Simulation summary

Y3C4I2 [C2] by rev-vdW-DF2 → formation energy -0.72 eV per atom
AgTe3 [Im-3m, #229] by r2SCAN+rVV10 → formation energy -0.02 eV per atom
SiTeS [Pnnn] by r2SCAN+D4 → formation energy -0.39 eV per atom
Ag4PbMg7Ga4Se16 [P1] by HSEsol → formation energy -0.90 eV per atom
TiCuGe [P4/nmm, #129] by r²SCAN → formation energy -0.47 eV per atom
Ca2PaB6C6 [Pbam, #55] by GGA-PBEsol → formation energy -0.36 eV per atom
Al38VN39 [Cm, #8] by r²SCAN → formation energy -1.60 eV per atom
Cs2Li5Sb2 [P-3m1] by r2SCAN+rVV10 → formation energy -0.58 eV per atom